First-principles data

At the ωB97X-D3(BJ) level, gaseous PCl4 (name: phosphorus tetrachloride) shows a shortest P–Cl bond length (central atom to ligand) of 2.005 Å, a largest P–Cl separation between centre and ligand of 2.135 Å, a Cl-P-Cl bond angle (min.) of 99 degrees and a widest angle at phosphorus between two P–Cl bonds of 151 degrees.

According to r²SCAN, a Ga atom (bonded to 4 O; 3.31 Å from the defect) at an O vacancy holding one H (charge -1; as H on metal; the missing O was bonded to 2 In and 1 Ga; nearest metals In at 1.4 Å, In at 1.8 Å, Ga at 2.3 Å, Zn at 3.4 Å and Zn at 3.4 Å) in amorphous multicomponent oxide with In, Ga and Zn cations in a mole ratio of 1:3:2 (remark: such values missed their lab check; a learned potential made the glass; metals trap two of the electrons, and in HSE06 such forms are almost never as stable as charge +1) has a ⁷¹Ga quadrupolar coupling constant C_Q of 17.7 MHz and an electric-field-gradient (EFG) asymmetry η of 0.87.

According to transition-state theory on r2SCAN+rVV10, one HF molecule in BPSG dielectric containing three boron and two phosphorus atoms per 14 silicon atoms (represented by Si28B6P4O75) (bottleneck geometry for a single cell: centre to nearest atom of the empty glass 1.99 Å, ring composition 6 Si, 1 B and 7 O, shortest guest–glass separation H···O 1.60 Å) (remark: not checked against measurements; the glass is a bond-switching model; for the intact gas, which may also react with the glass; uncertain by an order of magnitude or more; a real film may be far more permeable) has a log10 permeability coefficient (mol m⁻¹ s⁻¹ Pa⁻¹) for that cell at 200 °C, dilute gas of -18.3, a log10 permeability coefficient (mol m⁻¹ s⁻¹ Pa⁻¹) for that cell at 400 °C, dilute gas of -17.4 and a log10 permeability coefficient (mol m⁻¹ s⁻¹ Pa⁻¹) for that cell at 900 °C, dilute gas of -16.4.

According to optB88-vdW//rev-vdW-DF2, the reaction Mo((CH3)3CN)* → Mo* + (CH3)3CN* on Si-terminated tetragonal MoSi2(112) (remark: the same calculation in rev-vdW-DF2 missed its lab check; a much lower path may exist) has a forward activation barrier from the adsorbed reactant of 1.62 eV.

At the HSE level, a Si-for-Hf substitution in hafnium(IV) oxide (HfO2) (Pca21) (remark: this charge state isn't settled) shows a nearest-neighbour distance dNN of Si (neighbour: O), charge -1 of 1.68 Å, a Si dopant offset from the lattice site at q = -1 of 0.59 Å, a nearest-neighbour distance dNN of Si (neighbour: O), charge -2 of 1.75 Å and a Si dopant offset from the lattice site at q = -2 of 0.49 Å.

According to HSE06 on r2SCAN geometries, an O atom (bonded to 1 In, 1 Ga and 1 Zn; to 2 In, 1 Ga and 1 Zn without the defect; 2.50 Å from the defect) at an O vacancy (charge +2; the missing O was bonded to 1 In, 1 Ga and 2 Zn; nearest metals Zn at 1.8 Å, Zn at 1.8 Å, Ga at 2.7 Å, In at 3.0 Å and Zn at 3.0 Å) in InGaZnO4 quenched into the amorphous state at 3 K ps⁻¹ (remark: such values missed their lab check; a learned potential made the glass; includes a lasting rearrangement of the glass; the sign means little, as η is near 1) has a ¹⁷O quadrupole coupling C_Q (eQV_zz/h) of 4.25 MHz.

At the PBE0-D3(BJ)//ωB97X-D3(BJ) level, the gas-phase ion-pair formation e⁻ + MoO2Cl2(OMe2) → MoO2Cl(OMe2)⁺ + Cl⁻ + e⁻ (remark: not checked against measurements) shows a thermodynamic threshold (T = 0 K) of 7.15 eV.

According to B3LYP-D4/C-PCM, the third intermediate in the aqueous cleavage of the Si-O bond of Si(OH)3-OH by H2O2 (keeping its O-O bond) (3 further explicit waters, etchant at 1 mol/L, associative path; at this point: adduct) has an internuclear distance of the scissile Si–O bond to the leaving group of 1.917 Å.